gas-phase dissociative ionization e⁻ + NbCl4(NEtMe) → NbCl3(NEtMe)⁺ + Cl + 2 e⁻
functional: ωB97M-V//ωB97X-D3(BJ)
remark: not checked against measurements
0 K thermochemical limit for the reaction: 9.98 eV

gas-phase ion-pair formation e⁻ + Pd(OH)(Me-amd) → Pd(Me-amd)⁺ + OH⁻ + e⁻, Me-amd: N,N'-dimethylacetamidinato
functional: r²SCAN-D4//ωB97X-D3(BJ)
remark: not checked against measurements
0 K thermochemical limit for the reaction: 7.99 eV

gas-phase dissociative ionization e⁻ + YH(NMe2)2 → YH(NMe2) + NMe2⁺ (rearranged) + 2 e⁻
functional: r²SCAN-D4//ωB97X-D3(BJ)
remark: not checked against measurements
0 K thermochemical limit for the reaction: 9.47 eV

gas-phase dissociative ionization e⁻ + Zr(NHtBu)(OMe)3 → Zr(NHtBu)(OMe)2⁺ (rearranged) + OCH3 + 2 e⁻
functional: PBE0-D3(BJ)//ωB97X-D3(BJ)
remark: not checked against measurements
0 K thermochemical limit for the reaction: 10.18 eV

gas-phase dissociative electron attachment e⁻ + FeCp(OH) → FeCp + OH⁻
functional: CCSD(T)//ωB97X-D3(BJ)
remark: not checked against measurements; a ground state's spin is unsure
0 K thermochemical limit for the reaction: 2.79 eV

the gas-phase dissociative electron attachment e⁻ + InCl2(hmds) → InCl(hmds) + Cl⁻, hmds: bis(trimethylsilyl)amido
functional: ωB97M-V//ωB97X-D3(BJ)
remark: not checked against measurements
0 K thermochemical limit for the reaction: 0.32 eV

the gas-phase dissociative electron attachment e⁻ + AlCl2(OSiMe3) → AlCl(OSiMe3)⁻ + Cl
functional: CCSD(T)//ωB97X-D3(BJ)
remark: not checked against measurements
0 K thermochemical limit for the reaction: 2.94 eV

gas-phase dissociative electron attachment e⁻ + Co(vtms)(CO)(NO) → Co(vtms)(NO)⁻ + CO, vtms: vinyltrimethylsilane
functional: r²SCAN-D4//ωB97X-D3(BJ)
remark: not checked against measurements
0 K thermochemical limit for the reaction: 1.14 eV

gas-phase dissociative ionization e⁻ + TiCl2(NMe2) → TiCl2 + NMe2⁺ (rearranged) + 2 e⁻
functional: B2GP-PLYP-D3(BJ)//ωB97X-D3(BJ)
remark: not checked against measurements
0 K thermochemical limit for the reaction: 9.27 eV

gas-phase dissociative ionization e⁻ + Co(vtms)(CO)2(NO) → Co(vtms)(CO)(NO)⁺ (rearranged) + CO + 2 e⁻, vtms: vinyltrimethylsilane
functional: B2GP-PLYP-D3(BJ)//ωB97X-D3(BJ)
remark: not checked against measurements
0 K thermochemical limit for the reaction: 8.70 eV

gas-phase dissociative ionization e⁻ + Hf(NMe2)3(SMe) → Hf(NMe2)3 + SMe⁺ (rearranged) + 2 e⁻
functional: r²SCAN-D4//ωB97X-D3(BJ)
remark: not checked against measurements
0 K thermochemical limit for the reaction: 11.96 eV

the gas-phase dissociative ionization e⁻ + Zr(NH2)3(NMe2) → Zr(NH2)3⁺ + NMe2 + 2 e⁻
functional: CCSD(T)//ωB97X-D3(BJ)
remark: not checked against measurements
0 K thermochemical limit for the reaction: 9.64 eV